Calculated properties

- CF₂ on GaN(0001) with F:top-Ga = 3:4, non-dissociative adsorption, θ = 0.95 nm⁻²: ωB97M-V//r²SCAN+rVV10 (remark: not checked against measurements; the slab has an unscreened polarization field; a bond of the surface opens) energy of adsorption, negative when adsorption is favorable -2.00 eV